Calculated properties

With r2SCAN, we obtain for BiSbSiO5 (Cm) a bulk modulus of 76 GPa.
With LDA, we obtain for MgAgP (P4/nmm) a bulk modulus of 95 GPa.
With MACE-MPA-0 (machine-learned potential), we obtain for YTaN2O (Pmc21) a bulk modulus of 160 GPa.
With PET-OMAD-S (machine-learned potential), we obtain for TiNbGe (P-62m) a bulk modulus of 152 GPa.
With PBEsol, we obtain for Y2Sc2Sn2N (I4/mmm) a bulk modulus of 88 GPa.
Calculations on Sc6Sn2O (P-3m1) with MACE-MPA-0 (machine-learned potential) yield a bulk modulus of 78 GPa.
Calculations on TiPdAl (P63/mmc) with PBEsol yield a bulk modulus of 151 GPa.
Calculations on ZnAl2B6 (P6/mmm) with PET-OMat-S (machine-learned potential) yield a bulk modulus of 178 GPa.